First-principles data

An O atom (bonded to 1 H at 0.96 Å, 1 Zn at 2.15 Å and 2 In at 2.24 to 2.35 Å; bonded to the added H; 4.9 Å into the amorphous InGaZnO4 from the interface) at a Ga vacancy with added 2 H (charge -1; 4.0 Å into the amorphous InGaZnO4 from the interface) in a stack of amorphous HfO2 on amorphous InGaZnO4 was studied in PBEsol ΔSCF on HSE06 geometries (remark: atoms' shifts narrowly missed their lab check; one small model of the interface; includes a wider rearrangement of the stack; the passivant doesn't stay bonded at the defect), where its change in the same atom's O 1s binding energy on introducing the defect equals 2.06 eV, its contribution of initial-state effects to the oxygen 1s XPS shift compared with the same atom without the defect equals 1.28 eV and its final-state term of ΔE_B(O 1s) relative to the same atom in the defect-free model equals 0.78 eV.
Within harmonic transition-state theory on r2SCAN+rVV10//rev-vdW-DF2, SiH₃Cl* dissociation to SiH₂Cl* and H* on the Co/Si-terminated CoSi(100) surface at a preadsorbed CH₂CHCH₂ coverage of 3.4 nm⁻² (1.17 nm² cell) (remark: the same calculation in rev-vdW-DF2 missed its lab check on clean surfaces' barriers; the layer rearranges into a higher form than its reference, and a lower one may exist; the slab's lower magnetic state isn't used) is found to have a base-10 logarithm of the per-site reverse rate constant in s⁻¹ at 300 °C and unit coverages of 5.4 and a decadic logarithm of the reactive sticking coefficient at 300 °C in the absence of blocking by the layer of 0.0.
A Si-on-Zn substitution in zinc-blende ZnTe was studied in r2SCAN+rVV10, where its displacement of Si from the lattice site in charge state -2 equals 1.11 Å.
gallium zinc oxide (amorphous, 1 Ga per 2 Zn) (defect-free) was studied in DFT-r2SCAN (remark: such values missed their lab check; a learned potential made the glass), where its maximum mean magnitude of the ⁶⁷Zn nuclear quadrupole coupling constant C_Q over 7 quenched samples equals 25.9 MHz, its 1σ variation of the mean ⁶⁷Zn C_Q magnitude across 7 quenched samples equals 2.0 MHz, its mean size of the quadrupole coupling C_Q of ⁷¹Ga, mean over 7 quenched samples equals 15.2 MHz, its average magnitude of the ⁷¹Ga quadrupole coupling constant C_Q, minimum of 7 quenched samples equals 14.0 MHz, its average magnitude of the ⁷¹Ga quadrupole coupling constant C_Q, maximum of 7 quenched samples equals 16.8 MHz and its 1σ dispersion of the mean absolute C_Q(⁷¹Ga) over 7 quenched samples equals 1.0 MHz.
One impact of a neutral 25 eV Xe atom on p(2×2)-reconstructed clean Si(100) with buckled dimers (incident along the normal, aimed at a point 0.1 Å from the highest Si atom, on a line that passes 0.10 Å from Si at the top and 1.82 Å from Si 1.4 Å below the top, slab at 0 K, at the moment of the greatest force on the projectile) was studied in RPBE on r2SCAN geometries (remark: not checked against measurements; one trajectory, not a mean), where its potential energy relative to the slab at rest and the projectile at infinity equals 4.64 eV.
The reaction S-S + HCl → S-Cl + H-S of one molecule with one S-S bond in amorphous phase of GeS₂ (at one 2.06 Å bond picked as typical, with the attacked S bonded to 1 S and 1 Ge, and the leaving S to 1 S and 1 Ge at an angle of 94° to the bond) was studied in rev-vdW-DF2 on r2SCAN+rVV10 geometries (remark: not checked against measurements; a learned potential made the glass), where its relative energy ΔE of the reactant complex (free gas + empty glass = 0) equals -0.34 eV.
Within DFT-HSE06, a Cu-on-Ga substitution in cubic ordered Ga₀.₂₅Al₀.₇₅P (space group P-43m) (an ordered alloy) (remark: a charge may not be stable; this method missed its lab check) is found to have a most positive stable charge state of 1 e.
Within RPBE//rev-vdW-DF2, Al(CH₃)₂Cl(ads) on (Al,Ir)-terminated IrAl(110) with Cl preadsorbed at 7.8 nm⁻² (1.02 nm² cell) (remark: the same calculation in rev-vdW-DF2 missed its lab check on clean surfaces; the surface itself rearranges; the layer rearranges into a higher form than its reference, and a lower one may exist; an adsorbed state may be short-lived; it may split as it lands) is found to have an adsorption energy E_ads (negative = bound) of 2.80 eV and an E_ads − E_ads(clean surface), positive if weaker of 3.67 eV.
Within DFT-HSE06, interstitial H near the interface of amorphous Al2O3 on bixbyite In2O3(001) (2.3 Å into the bixbyite In2O3 from interface 1, bonded to 1 O at charge +1, bonded to 2 In at charge -1) (remark: one site in one model; one charge is only metastable; its depth differs with its charge; this method missed its lab check) is found to have an ε(+1/-1) − E_VBM of bixbyite In₂O₃ of 3.49 eV, a transition level below conduction band of bixbyite In2O3 (+1/-1) of -0.89 eV, a (+1/-1) charge transition level above the VBM of amorphous Al₂O₃ of 3.64 eV and a thermodynamic transition level (+1/-1), energy below the conduction band minimum of amorphous Al₂O₃ of 1.80 eV.
Within RPBE on rescaled r2SCAN geometries, a free-standing (001) slab, 2.98 nm thick, of orthorhombic TiSi₂ (space group Fddd) (with a the shortest axis and c the longest, 14 atomic layers, with 5.1 H atoms/nm² adsorbed in an ordered layer on the top face) is found to have a DOS at E_F per conductor atom of 0.440 states/(eV atom).
Within DFT-r2SCAN, iron replacing germanium at the Shockley partial of 90° character in cubic Ge (space group Fd-3m) (Burgers vector 1/6⟨112⟩, line along ⟨110⟩, glide plane (111), core structure: glide set, with the double-period reconstruction, one defect per 16.1 Å of line) (remark: not checked against measurements) is found to have a charge transition level ε(0/-1) in the bulk, relative to the VBM of 0.04 eV.
Within harmonic transition-state theory on r2SCAN+rVV10//rev-vdW-DF2, the reaction MoH2Cp2* → MoHCp2* + H* on Mo(321) precovered with 10.8 O per nm² (1.67 nm² cell) (remark: the same calculation in rev-vdW-DF2 missed its lab check on clean surfaces' barriers; an adsorbate's ring lies on the surface, and has nearly left its metal; an adsorbed state may be short-lived; it may split as it lands; no saddle, as the path falls straight to the products; may be too fast, as any rise to the separated fragments isn't counted) is found to have a log10 k_f(200 °C) in s⁻¹ of 13.0, a log10 k_f(300 °C) in s⁻¹ of 13.1 and a log10 k_f(400 °C) in s⁻¹ of 13.1.
Within ωB97X-D3(BJ), the O-atom transfer IrH(PF₃)₃(g) + N₂O(g) → IrH(O)(PF₃)₃(g) + N₂(g) (remark: a species has a lower, rearranged form; a species is a high-lying triplet, not what would really form) is found to have a ΔS_r(T = 298 K, P = 1 bar) of 1.8 J/(mol K) and a vibrational zero-point term in Δ_rH of -9.6 kJ mol⁻¹.
Hf₀.₅Zr₀.₅O₂ (polar orthorhombic, No. 29) doped with Y and V on 9.38% and 9.38% of the cation sites respectively (stress-free, one quasi-random Hf13Zr13Y3V3O64 cell, single domain, axis 1 the long one and 3 along the polarization as counted from fluorite) was studied in r2SCAN+rVV10 (remark: not checked against measurements; the polar phase is strongly distorted; uncertain, as one strain is very soft), where its piezoelectric coefficient d31 equals -30.7 pm/V, its piezoelectric coefficient d32 equals -17.5 pm/V, its piezoelectric coefficient d15 equals -176.8 pm/V and its piezoelectric coefficient d24 equals -5.9 pm/V.
Within optB88-vdW//rev-vdW-DF2, the fragmentation SiI₃CH₃(a) → CH₃(a) + SiI₃(a) on (210)-oriented HfSi with silicon termination (axis convention b < c < a) (remark: the same calculation in rev-vdW-DF2 missed its lab check; it probably has a faster way to split; only an estimate, as no saddle converged) is found to have a TS energy vs. gas-phase reactant of -1.73 eV.
Within B3LYP-D4/C-PCM with no outer waters, the [ScCl(H₂O)₅]2+ cation in aqueous media (octahedral, singlet) is found to have a Sc–Cl bond distance of 2.382 Å, a length of the shortest Sc–OH₂ bond of 2.133 Å and a length of the longest scandium–water bond of 2.166 Å.
Within HSE06 ΔSCF on r2SCAN+rVV10 geometries, an F atom (bonded to Si of the surface; one of 2 alike) of reacted F2 (split into 2 × F (on Si)) on clean p(2×2)-reconstructed Si₀.₅Ge₀.₅(100) surface with asymmetric dimers (coverage 0.82 per nm²) (remark: not checked against measurements; one random arrangement of the alloy; other products may be lower) is found to have a ΔBE(F 1s) vs. F bonded to F in F₂(g) of -6.80 eV.
the product adduct in the gas-phase ligand-exchange reaction of Si(CH₃)(OCH₃)₃ with Al(CH₃)₃ to give Si(CH₃)₂(OCH₃)₂ and Al(CH₃O)(CH₃)₂ (singlet) was studied in PW6B95-D3(BJ)//ωB97X-D3(BJ) (remark: not checked against measurements), where its enthalpy change from the free reactants at 298 K equals -119.4 kJ mol⁻¹.
The band of the torsion of OH bonded to Hf (mixed with the motion of the slab's own bonds; one mode per cell) at the reacting site after the step O-Hf(C5H5)2Cl* + H2O → O-Hf(C5H5)2(OH)* + HCl (earlier: HfCp2Cl2 binds at O-H and loses Cl as HCl) on α-cristobalite SiO₂(101) slab bearing 4.9 single silanols (≡Si-OH) per square nanometer of surface (1.6 nm² cell) was studied in DFT-PBEsol (remark: not checked against measurements; another conformer than in r2SCAN+rVV10; the product may have lower forms; less sure, as it couples to atoms that were held; rough, from few k-points), where its I_IR per cell (in-plane, x + y) equals 10 km/mol.
Within r2SCAN on HSE06 geometries, an Y-on-Hf substitution next to a Ti-on-Hf substitution in hafnon (HfSiO₄) (charge 0, spin 1/2, about C1 symmetry, nucleus: Ti with 8 O at 1.96 to 2.57 Å, part of the defect, 2.18 Å from the atom with the most spin) is found to have a local spin population from Voronoi analysis of -0.023 electrons.
Within harmonic transition-state theory on rev-vdW-DF2, CH₂CN* → CHCN* + H* on the Ni/Si-terminated NiSi(010) surface (lattice parameters b < a < c) (remark: this method missed its lab check on barriers) is found to have a log10 k_f(200 °C) in s⁻¹ of 2.2, a log10 k_f(300 °C) in s⁻¹ of 4.2, a log10 k_f(400 °C) in s⁻¹ of 5.7 and a base-10 logarithm of the per-site reverse rate constant in s⁻¹ at 300 °C and unit coverages of 6.1.
A Ga atom (neighbours O at 1.82, 1.85 and 1.94 Å; H at 1.63 Å; nearest metal Ga at 2.92 Å; 1.63 Å from the defect) at an O vacancy holding two H (charge 0; as two H on metals; the missing O was bonded to 2 Ga and 1 Zn; nearest metals Ga at 1.8 Å, Zn at 2.0 Å, Zn at 3.0 Å, Zn at 3.1 Å and Ga at 3.2 Å) in gallium zinc oxide (amorphous, 1 Ga per 1 Zn) was studied in DFT-r2SCAN (remark: not checked against measurements; a learned potential made the glass; includes a lasting rearrangement of the glass; with the core hole its sign may differ), where its Ga 1s binding energy shift in the initial-state approximation, relative to the Ga mean in the pristine film equals 0.28 eV and its initial-state gallium 1s core-electron binding energy minus that of the same atom without the defect equals 0.13 eV.
N2H4 adsorbed on Ru(10-15) precovered with 2.4 Me-amd per nm² (1.69 nm² cell, Me-amd: N,N'-dimethylacetamidinate) was studied in RPBE//rev-vdW-DF2 (remark: the same calculation in rev-vdW-DF2 missed its lab check on clean surfaces), where its adsorption energy E_ads (negative = bound) equals -0.28 eV.
the reaction [Ge(C₂H₃O₂)(OH)₅]²⁻ + C₂H₄O₂ ⇌ [Ge(C₂H₃O₂)₂(OH)₄]²⁻ + H₂O in aqueous solution (ligand, in any protonation state: acetate) was studied in ωB97M-V/SMD//B3LYP-D4 with 12 explicit outer waters plus a DLPNO-CCSD(T) correction found without them (remark: not checked against measurements, and ωB97M-V/SMD's mean absolute error on binding constants is 2.5 log units), where its logarithm of the equilibrium constant (log_10 K) at 25 °C equals 2.2.
Within ωB97X-D3(BJ), the transition state of the gas-phase ligand exchange SnH3(CH3) + BH3 → SnH4 + BH2CH3 (singlet path) is found to have an unsigned imaginary frequency ν_i of 296 1/cm, a length of the additional Sn-B bond between the two reactants of 2.65 Å, a MBO of the extra Sn–B bond between the two reactants of 0.20 and a net charge of the first reactant fragment from Hirshfeld population analysis of 0.23 e.
A Hf atom (bonded to 7 O at 2.04 to 2.37 Å; 5.3 Å into the amorphous HfO2 from the SiO2/HfO2 interface nearest the channel's lower face) in a stack of HfO2/nitrided SiO2 on Si(001) was studied in r2SCAN ΔSCF on HSE06 geometries (remark: atoms' shifts narrowly missed their lab check; one small model of the interface; a final state kept from drawing electrons into an empty level; the frozen core made Hf's shifts 21% too large in test molecules), where its Hf 4f binding energy shift relative to the average inside the amorphous HfO₂ equals 0.28 eV.
Within ωB97X-D3(BJ), gaseous Ta(CH3CH2O)Cl4 is found to have a net dipole moment of 3.88 D.
wurtzite GaN with Ca on 8.33% of the cation sites and Nb on 4.17% of the cation sites (stress-free, one quasi-random Ga42Ca4Nb2N48 cell) was studied in r2SCAN+rVV10, where its mean BEC of N perpendicular to c equals -2.69 e and its average Born effective charge of N along the c axis equals -2.82 e.
A Ti-on-In substitution next to a N-on-O substitution in bixbyite In₂O₃ (in its lowest form at each charge) was studied in DFT-HSE06 (remark: not checked against measurements), where its V_rel (q = 0) equals -6.6 Å³, its (dE_f/dε_∥)_min over orientations, (001) biaxial strain, tension positive, q = 0 equals 63 meV/%, its largest (most positive or least negative) strain derivative of the formation energy among defect orientations, (001) biaxial tension, q = 0 equals 77 meV/%, its rate of change of the formation energy with uniaxial-stress tensile strain along [110], q = 0, lowest value over orientations equals 17 meV/% and its strain derivative of the defect formation energy for uniaxial stress along [110] (tensile strain positive), charge state 0, maximum over defect orientations equals 29 meV/%.
Within r2SCAN+rVV10 on rev-vdW-DF2 geometries, an ordered monolayer of the phosphonic acid C11H26NO3P (R-PO(OH)2 → RPO3H* + H*, R = 11-aminoundecyl, H* on a surface anion) on clean anatase TiO₂(101) surface (5.17 molecules per nm², 2 per cell) (remark: not checked against measurements; protons moved, so the layer isn't quite the equation's product) is found to have a grafting energy per molecule from the vapour onto the ungrafted surface (favourable when negative) of -3.07 eV.
Within DFT-HSE06, a Si vacancy near the interface of SiO2 on the polar faces of 4H-SiC (model 3) (5.8 Å into the 4H-SiC from interface 1, the Si face, (0001), of 4H-SiC against SiO2, at a site bonded to 4 C) (remark: one site in one model; this method missed its lab check) is found to have a vertical (-2 → -3) level relative to the valence band maximum of 4H-SiC of 3.29 eV, a structural relaxation energy after vertical charging, q = -2 to q = -3 of 0.38 eV, a vertical (-3 → -2) level relative to the valence band maximum of 4H-SiC of 2.54 eV, a structural relaxation energy after vertical charging, q = -3 to q = -2 of 0.36 eV and a ΔQ = (Σ m_i ΔR_i²)^½ between charge states -2 and -3 of 1.0 amu^½ Å.
Within r2SCAN-D4//ωB97X-D3(BJ), the dissociation of gaseous Cr(C₆H₆)(CO)₂ into Cr(CO)₂ and C₆H₆ (remark: not checked against measurements; a ground state's spin is unsure) is found to have a BDE at 0 K of 2.29 eV.